Simulation summary

At the DFT-r2SCAN level, Pd2Na2Sb (C2/c) shows a K0 of 42 GPa.
At the r2SCAN+rVV10 level, La4ScTe5 (R-3m) shows a K0 of 62 GPa.
According to DFT-r2SCAN, naldrettite (Pd2Sb) has a K0 of 138 GPa.
According to DFT-r2SCAN, CuGe12Si16P3 (P1) has a K0 of 86 GPa.
According to r2SCAN+rVV10, PbBrCl (Pnma) has a K0 of 36 GPa.
According to DFT-r2SCAN, Hf2WSi2 (P4/mbm) has a K0 of 191 GPa.
At the DFT-r2SCAN level, AuPt2Mn (P4/mmm) shows a K0 of 196 GPa.
At the r2SCAN+U level, MnCa3O4 (C2/m) shows a K0 of 125 GPa.